First-principles data

We ran r²SCAN ΔSCF on an O atom (neighbours Ga at 1.95 Å (which has 5 O), Ga at 2.10 Å (5 O), In at 2.14 Å (5 O), In at 2.17 Å (6 O); 2.45 Å from the defect) at an O vacancy (charge 0; the missing O was bonded to 1 In, 2 Ga and 1 Zn; nearest metals Ga at 1.5 Å, Zn at 1.7 Å, Ga at 2.3 Å, In at 2.3 Å and Ga at 3.5 Å) in In-Ga-Zn oxide (amorphous, 1:4:1 metal atomic ratio) (remark: not checked against measurements; a learned potential made the glass) and found that its oxygen 1s core-level binding energy minus its mean value in the film without defects is 0.25 eV.
We ran r²SCAN ΔSCF on an O atom (of a hydroxyl; neighbours Ga at 2.00 Å (which has 5 O), In at 2.22 Å (6 O), In at 2.32 Å (5 O); H at 0.991 Å; 0.99 Å from the defect) at interstitial H (charge +1; as a hydroxyl; nearest metals Ga at 2.5 Å, Ga at 2.6 Å, In at 2.8 Å, Ga at 2.8 Å and In at 2.9 Å) in amorphous In-Ga oxide (In:Ga = 1:5) (remark: a learned potential made the glass; without the cell's charged background, about 0.2 eV higher per unit of positive charge) and found that its oxygen 1s core-level binding energy minus its mean value in the film without defects is 1.01 eV.
We ran HSE06 ΔSCF on an O atom (bonded to 1 Si at 1.60 Å and 1 Ga at 1.84 Å with an angle of 129°; 2.9 Å from the defect's centre; 1.0 Å into the amorphous SiO2 from the interface) at an N vacancy (charge -1; 0.6 Å into the GaN from the interface) in a stack of SiO2/GaN(1-100) stack (remark: atoms' shifts narrowly missed their lab check; one small model of the interface) and found that its ΔBE(O 1s) vs. the interior mean of defect-free amorphous SiO2 is -2.18 eV.
We ran PBEsol ΔSCF on r²SCAN geometries on the Si_Hf–N_O center in ordered Hf0.5Zr0.5O2 in No. 7 (polar orthorhombic phase, Hf and Zr in alternate (001) planes, charge +3, on the O site with 2 Hf at 2.04 to 2.13 Å and 1 Zr at 2.17 Å, atom: O with 1 N at 1.47 Å, 1 Hf at 2.12 Å and 1 Zr at 2.35 Å, 1.5 Å from the defect) (remark: such values missed their lab check) and found that its O 1s core-level shift relative to the same site in the perfect crystal is 2.15 eV and its O 1s core-level binding energy shift relative to the average over O sites in the perfect crystal is 1.93 eV.
We ran HSE06 ΔSCF on r²SCAN geometries on an O atom (neighbours Zn at 1.99 Å (which has 4 O), Zn at 2.01 Å (4 O), Zn at 2.01 Å (4 O), In at 2.08 Å (4 O); 2.63 Å from the defect) at an O vacancy (charge 0; the missing O was bonded to 2 In and 1 Zn; nearest metals In at 1.6 Å, Zn at 1.6 Å, In at 2.1 Å, Zn at 2.9 Å and Zn at 3.2 Å) in amorphous InZnO_x (In/Zn = 1/2) (remark: not checked against measurements; a learned potential made the glass) and found that its oxygen 1s core-level binding energy minus its mean value in the film without defects is -0.11 eV.
When an O atom (bonded to H and C, and to Si of the surface; donating an H bond to N) of intact adsorbed MeOH on amorphous Si3N4 with 4.3 F and 4.3 NH per nm² (coverage 0.86 per nm²) is calculated with PBEsol ΔSCF on r²SCAN+rVV10 geometries (remark: not checked against measurements; one small patch, and a learned potential made the glass; the surface is metastable, as it has a lower form), the O 1s BE shift from O bonded to H and C in methanol vapor is -0.26 eV.
When an O atom (of a hydroxyl; neighbours Zn at 1.85 Å (which has 4 O), Zn at 1.95 Å (3 O); H at 0.988 Å; 0.99 Å from the defect) at interstitial H (charge -1; as a hydroxyl; nearest metals Zn at 2.3 Å, Ga at 2.4 Å, Ga at 2.5 Å, Zn at 2.6 Å and Ga at 3.3 Å) in amorphous Ga-Zn oxide (Ga:Zn = 2:1) is calculated with r²SCAN ΔSCF (remark: a learned potential made the glass; it may ionize in a larger cell; metals trap two of the electrons; without the cell's charged background, about 0.2 eV higher per unit of positive charge), the oxygen 1s core-level binding energy minus its mean value in the film without defects is -0.10 eV.
When an O atom (neighbours Ga at 1.75 Å (which has 3 O), Zn at 1.98 Å (4 O), In at 2.25 Å (6 O); 3.41 Å from the defect) at an O vacancy (charge +2; the missing O was bonded to 2 In and 1 Ga; nearest metals Ga at 2.4 Å, In at 2.4 Å, In at 2.4 Å, Zn at 3.0 Å and In at 3.6 Å) in amorphous In-Ga-Zn oxide (In:Ga:Zn = 1:2:1) is calculated with LAK ΔSCF on r²SCAN geometries (remark: not checked against measurements; a learned potential made the glass; without the cell's charged background, about 0.2 eV higher per unit of positive charge), the oxygen 1s core-level binding energy minus its mean value in the film without defects is 0.50 eV.